Task: estimate the DFT (PBEsol) result for Ni4GeSi in Pmn2_1 (+2% axial strain in the [010] direction).
Answer: density of states N(E) averaged over approximately EF ± 0.4 eV 0.422 states/eV per atom, energy difference ΔE with respect to the unstrained lattice 1.437 meV atom⁻¹ and longitudinal stress in uniaxial tension (+) or compression (−) 1.900 GPa

Q: What does DFT (PBE) give for Fe2PtPd in P4/mmm (spin polarization neglected)?
A: The density of states N(E) averaged over approximately EF ± 0.4 eV is 2.178 states/eV per atom and the total energy with respect to the ferromagnetically initialised solution is 774.7 meV per Fe atom.

Q: What does rVV10 give for Mo2ZrVSe8 in P-3m1 (cell parameters taken from Hf2ZrVSe8)?
A: The density of states N(E) averaged over approximately EF ± 0.4 eV is 0.776 states/eV per atom, the DOS spin polarization near EF is 26.46 % and the max. atomic spin moment ms is 1.333 μB.

Q: What does DFT-LDA give for V2WMoS8 in P-6m2 (-0.75% biaxial strain in the (0001) plane)?
A: The density of states N(E) averaged over approximately EF ± 0.4 eV is 0.386 states/eV per atom and the max. atomic spin moment ms is 0.001 μB.